First-principles data

When double perovskite Sr2FeNbO6 (I4/m, No. 87) is calculated with r2SCAN+rVV10 (remark: not the ground state; doubtful: it includes the strain energy of another functional's geometry), the E_form is -2.89 eV atom⁻¹.
When Al4S4TeSe (Cm, No. 8) is calculated with PET-MAD-S 1.6+D3(BJ) (machine-learned potential), the E_form is -1.08 eV atom⁻¹.
When Ni4In2SnSb (Pm, No. 6) is calculated with HSE06, the E_form is -0.21 eV atom⁻¹.
When Cd4OTe3 (P3m1) is calculated with PBEsol+D3(BJ) (remark: doubtful: it includes the strain energy of another functional's geometry), the E_form is -0.26 eV atom⁻¹.
When IrPtCuAl3 (Pmm2, No. 25) is calculated with PET-OMat-S (machine-learned potential), the E_form is -0.22 eV atom⁻¹.
We ran HSE06 on Nb3Co3Al2 (R32) and found that its E_form is 0.07 eV atom⁻¹.
When PbGe8Si3 (P3m1, No. 156) is calculated with HSE06 (remark: doubtful: it includes the strain energy of another functional's geometry), the E_form is 0.13 eV atom⁻¹.
When Cu2SrCaMg2Si2N6 (C2) is calculated with MACE-MPA-0+D3(BJ) (machine-learned potential), the E_form is -0.87 eV atom⁻¹.
When Ta7Ag6 (R-3m, No. 166) is calculated with MACE-MPA-0 (machine-learned potential), the E_form is 0.43 eV atom⁻¹.
When CsCdP3O6 (R3, No. 146) is calculated with PBEsol, the E_form is -1.78 eV atom⁻¹.
We ran optB86b-vdW on WV2SnS8 (P2/m, No. 10) (remark: doubtful: it includes the strain energy of another functional's geometry) and found that its E_form is -0.73 eV atom⁻¹.
When Bi2Sn3As6 (R3m) is calculated with HSE06 (remark: doubtful: it includes the strain energy of another functional's geometry), the E_form is 0.01 eV atom⁻¹.
We ran HSE06 on SnGe13Si2 (P3m1) (remark: doubtful: it includes the strain energy of another functional's geometry) and found that its E_form is 0.04 eV atom⁻¹.
We ran rSCAN on Cs4Sn2Cl4IBr3 (Amm2, No. 38) (remark: doubtful: it includes the strain energy of another functional's geometry) and found that its E_form is -1.68 eV atom⁻¹.
We ran TPSS on VNb2CN2 (P-3m1) and found that its E_form is -0.91 eV atom⁻¹.
We ran PBEsol on AgNi3Cu2 (P-3m1, No. 164) and found that its E_form is 0.14 eV atom⁻¹.
When BaAg2SiS3Se (Cmm2) is calculated with mBEEF (remark: doubtful: it includes the strain energy of another functional's geometry), the E_form is -1.00 eV atom⁻¹.
When GdTiO3 (P63/mmc) is calculated with PBEsol, the E_form is -3.26 eV atom⁻¹.
We ran GAM on Hg3AsCl3 (Pm, No. 6) and found that its E_form is -0.38 eV atom⁻¹.
When ZnAl4As4S (R3m, No. 160) is calculated with PBEsol, the E_form is -0.51 eV atom⁻¹.
When Cs2AgAuCl5F (Fmm2, No. 42) is calculated with PET-MAD-S 1.6+D3(BJ) (machine-learned potential), the E_form is -1.47 eV atom⁻¹.
Measurements on ZrO2 (monoclinic, P21/c) find a formation enthalpy of -1100.6 kJ/mol (298 K). We ran HSE06 on rutile-type ZrO2 (P42/mnm) and found that its E_form is -3.61 eV atom⁻¹.
When Pb3Hg2S5 (I4/mmm, No. 139) is calculated with r2SCAN+rVV10, the E_form is -0.49 eV atom⁻¹.
When CsRbHgTe (P-43m, No. 215) is calculated with LAK, the E_form is -0.91 eV atom⁻¹.